Calculated properties

r²SCAN predicts that Li13Sn5 (P-3m1) (-0.8% uniaxial strain along [1-100]) has a mean transverse strain of 0.110 %.
GGA-PBEsol predicts that wurtzite InP (+0.8% [1-100] uniaxial strain) has a mean transverse strain of -0.218 %.
GGA-PBE predicts that In2AlP3 (No. 156) (+0.8% [0001] uniaxial strain) has a mean transverse strain of -0.173 %.
GGA-PBEsol predicts that Sc6CdB2Sb (No. 123) (+1.2% [001] uniaxial strain) has a mean transverse strain of -0.163 %.
PBE+D3(BJ) gives WMoSSe3 (No. 156) (+1% [11-20] uniaxial strain) a mean transverse strain of -0.182 %.
GGA-PBE predicts that Pb2ZrTiO6 (P4mm) (-1% uniaxial strain along [110]) has a mean transverse strain of 0.950 %.
GGA-PBEsol gives Li2CrF6 (No. 136) (+1% [001] uniaxial strain) a mean transverse strain of -0.207 %.
GGA-PBEsol gives MnNi4Co5 (No. 156) (-1.5% [1-100] uniaxial strain) a mean transverse strain of 0.447 %.